DFT results

formula & symmetry & system & theory & remark & result \\
\hline
RhSbAs & No. 14 & missing Rh atom ($\mathrm{v_{Rh}}$) & DFT-HSE06 & further charges may be stable & (0/-1) CTL above the VBM 0.36 eV; (0/-1) CTL below the CBM 0.23 eV \\
BaY2O4 & Pnma & Ba on Y's site, site 4c at 0.07 0.25 0.39 & DFT-HSE06 & further charges may be stable & (+2/+1) CTL above the VBM 0.43 eV; (+2/+1) CTL below the CBM 4.42 eV; (+1/0) CTL above the VBM 0.43 eV; (+1/0) CTL below the CBM 4.41 eV; (0/-1) CTL above the VBM 0.78 eV; (0/-1) CTL below the CBM 4.07 eV \\
Ba2ZnMoO6 & Fm-3m & N on O's site & DD-RSH-CAM & - & (+3/+2) CTL above the VBM 2.08 eV; (+3/+2) CTL below the CBM 2.43 eV \\
wurtzite zinc monoxide & - & Na-Ag pair ($\mathrm{Na_{Zn}}$–$\mathrm{Ag_{Zn}}$) & PBE0 & - & (0/-1) CTL above the VBM 1.01 eV; (-1/-2) CTL above the VBM 2.20 eV \\
InAl$_2$Sb$_3$ & No. 9 & missing Al atom ($\mathrm{v_{Al}}$), on the 4a site, fractional coordinates 0.0, 0.25, 0.5 & r²SCAN+rVV10 with HSE06 band edges & - & (-2/-3) CTL above the VBM 0.73 eV; (-2/-3) CTL below the CBM 0.89 eV \\
B6As & R-3m & C on As's site & DFT-HSE06 & - & (0/-1) CTL above the VBM 0.14 eV; (0/-1) CTL below the CBM 3.26 eV \\
4H-stannic sulfide & - & N substitutional on S ($\mathrm{N_{S}}$), 2b position, fractional coordinates 1/3, 2/3, 0.38 & r²SCAN+rVV10 with HSE06 band edges & - & (+3/+1) CTL above the VBM 0.79 eV; (+3/+1) CTL below the CBM 1.37 eV; (+1/0) CTL above the VBM 0.96 eV; (+1/0) CTL below the CBM 1.19 eV; (0/-1) CTL above the VBM 1.37 eV; (0/-1) CTL below the CBM 0.78 eV \\
tetragonal lead(II) titanate & - & interstitial W atom ($\mathrm{W_{i}}$) & DD-RSH-CAM & - & (+1/0) CTL above the VBM 2.66 eV; (+1/0) CTL below the CBM 1.19 eV \\
lithiowodginite (LiTa$_3$O$_8$) & - & missing O atom ($\mathrm{v_{O}}$), site (0.15, 0.05, 0.06), multiplicity 8, Wyckoff letter f & DFT-HSE06 & further charges may be stable & (+2/+1) CTL above the VBM 3.90 eV; (+2/+1) CTL below the CBM 1.08 eV; (+1/0) CTL above the VBM 3.99 eV; (+1/0) CTL below the CBM 0.99 eV \\
Cd$_3$Te$_2$Se & No. 9 & N substitutional on Se ($\mathrm{N_{Se}}$) & r²SCAN+rVV10 with HSE06 band edges & - & (0/-1) CTL above the VBM 0.05 eV; (0/-1) CTL below the CBM 1.42 eV \\
cerium(IV) orthosilicate (CeSiO$_4$) & No. 141 & Pr substitutional on Ce ($\mathrm{Pr_{Ce}}$) & DFT-HSE06 & further charges may be stable; 4f levels left out & (+1/0) CTL above the VBM 0.30 eV; (+1/0) CTL below the CBM 2.88 eV; (0/-1) CTL above the VBM 0.30 eV; (0/-1) CTL below the CBM 2.87 eV \\
ordered Hf$_{0.5}$Zr$_{0.5}$O$_2$ & No. 7 & W-La pair ($\mathrm{W_{Hf}}$–$\mathrm{La_{Zr}}$), ordered alloy phase & DFT-HSE06 & - & (+2/+1) CTL above the VBM 0.42 eV; (+2/+1) CTL below the CBM 5.16 eV; (+1/0) CTL above the VBM 3.19 eV; (+1/0) CTL below the CBM 2.39 eV; (0/-1) CTL above the VBM 3.74 eV; (0/-1) CTL below the CBM 1.84 eV \\